First-principles data

| compound | symmetry | case | functional | result |
|---|---|---|---|---|
| Ni(PF6)2 | No. 2 | - | r²SCAN+U+rVV10 | conduction-band effective mass 15.00 m_0 |
| Ti4C2BiSb | No. 187 | 121Sb Mössbauer parameters | r²SCAN | Sb isomer shift relative to InSb -0.07 mm/s; Sb quadrupole interaction eQV_zz 11.37 mm/s; electric field gradient (EFG) Vzz at antimony nuclei -25.9 ×10²¹ V/m²; (Vxx − Vyy)/Vzz at the Sb site 0.00 |
| Ca2Au3ZnGe4 | P-4m2 | - | r²SCAN | first-neighbor distance r(Au–Ge) 2.49 angstrom; first-neighbor distance r(Zn–Ge) 2.60 angstrom; first-neighbor distance r(Ca–Ge) 3.21 angstrom |
| Ru7IrO16 | No. 71 | 193Ir Mössbauer parameters | r²SCAN | Ir isomer shift δ (vs. Ir metal) -0.70 mm/s |
| SrIn2NpBr8 | No. 10 | - | r²SCAN+rVV10 shifted to the HSE06 gap | n∞ 2.12; high-frequency dielectric constant 4.50; refractive index at a wavelength of 589 nm 1.82; optical birefringence (λ → ∞) 0.233; Δn at 589 nm 0.287; photon energy hν at the 1 per micron onset of direct absorption 1.35 eV |
| Sr3Ca4Sn4 | Immm | - | r²SCAN shifted to the HSE06 gap + SOC | n (E ∥ a, λ = 589 nm) 3.78; refractive index along the b axis at 589 nm 4.78; refractive index along the c axis at 589 nm 4.52 |
| Ca2Cu | No. 62 | - | r²SCAN | number of electrons in occupied 3d states per Cu atom 9.9; centre of gravity of the occupied Cu 3d states with respect to the Fermi energy -2.82 eV |
| Li3Tl3PdO8 | R-3m | - | r²SCAN shifted to the HSE06 gap | n∞ 2.32; high-frequency dielectric constant 5.37; refractive index at a wavelength of 589 nm 2.46; optical birefringence (λ → ∞) 0.189; Δn at 589 nm 0.215; photon energy hν at the 1 per micron onset of direct absorption 3.14 eV |
| Rb2InSb2 | No. 12 | - | r²SCAN+rVV10 | centre of gravity of the occupied Sb 5s states with respect to the Fermi energy -9.04 eV; number of electrons in occupied 5p states per Sb atom 3.9; centre of gravity of the occupied Sb 5p states with respect to the Fermi energy -2.12 eV |
| La4Zn3In | No. 166 | - | r²SCAN | 450 nm reflectance 61 %; 550 nm reflectance 62 %; 633 nm reflectance 58 %; 650 nm reflectance 58 % |
| RbSrInCl6 | No. 163 | - | HSE06 | calculated direct band gap 5.37 eV; calculated SOC-corrected band gap 5.34 eV |
| ErCo2Si2 | I4/mmm | - | r²SCAN | unscreened Drude plasma energy 4.11 eV; smallest principal Drude plasma energy ħω_p 3.50 eV; lowest plasmon frequency 17.72 eV; plasmonic quality factor −ε1/ε2 at 633 nm 0.22; opaque-surface solar absorptance α_sol 45 %; daylight transmittance of a 10 nm film 38 % |
| K2NpBr2Cl4 | No. 12 | - | r²SCAN+rVV10 shifted to the HSE06 gap | photon energy hν at the 1 per micron onset of direct absorption 3.54 eV; calculated absorption onset energy minus bandgap 0.16 eV; photon energy hν at the 10 per micron onset of direct absorption 4.59 eV; direct contribution to the absorption coefficient at 589 nm 0.00 per μm; maximum theoretical PV efficiency for a 0.5-micrometer-thick absorber (direct absorption only) 0.7 % |
| K2Li2PuS4 | No. 12 | - | r²SCAN shifted to the HSE06 gap | refractive index n for 589 nm light polarised almost normal to the a–b plane 2.17; RI at 589 nm (vibration direction 21° from b) 2.44; principal refractive index at 589 nm (23° from a) 2.69 |
| AlHf4N3 | P63/mmc | - | r²SCAN | hyperbolic bandwidth 0.00 eV; interband ε2 averaged over 800–2500 nm 44 |
| Li2TaN2F | No. 59 | - | r²SCAN | Eg (r2SCAN, no SOC) 2.12 eV |
| K2La2PaS6 | No. 12 | - | r²SCAN+rVV10 | electric field gradient (EFG) Vzz at potassium nuclei -1.16 ×10²¹ V/m²; (Vxx − Vyy)/Vzz at the K site 0.12; magnitude of CQ(K) 1.68 MHz; highest-frequency K NQR line 0.844 MHz; electric field gradient (EFG) Vzz at lanthanum nuclei 8.00 ×10²¹ V/m²; (Vxx − Vyy)/Vzz at the La site 0.04 |
| C26H24Cl2CoN4O8 | No. 2 | - | r²SCAN+rVV10 | calculated direct band gap 1.74 eV |
| CuCrSe2 (copper chromium diselenide) | No. 160 | - | r²SCAN | m* of holes parallel to the (001) plane 0.95 m_0; hole effective mass along [001] 0.74 m_0 |
| MgFe2Rh4Al | No. 123 | - | r²SCAN | number of electrons in occupied 3d states per Fe atom 6.4; centre of gravity of the occupied Fe 3d states with respect to the Fermi energy -3.90 eV; number of electrons in occupied 4d states per Rh atom 8.5; centre of gravity of the occupied Rh 4d states with respect to the Fermi energy -2.80 eV; number of electrons in occupied 3p states per Al atom 2.3; centre of gravity of the occupied Al 3p states with respect to the Fermi energy -3.91 eV |
| Ta4Ni3S16 | C2/m | - | r²SCAN+rVV10 | average Ni Bader charge 0.68 e; average Ta Bader charge 2.12 e; average S Bader charge -0.66 e |
| Fe2P3S | No. 6 | - | r²SCAN | elastic tensor component C44 114 GPa; elastic tensor component C55 182 GPa; elastic tensor component C66 187 GPa; elastic tensor component C15 5.1 GPa; elastic tensor component C25 3.5 GPa; elastic tensor component C35 -5.7 GPa |
| La6In2Ga | No. 189 | - | r²SCAN | density of electronic states at εF 0.79 per eV per atom |
| Fe4Co8AlSi3 | No. 166 | - | r²SCAN | number of electrons in occupied 3p states per Si atom 3.3; centre of gravity of the occupied Si 3p states with respect to the Fermi energy -5.08 eV |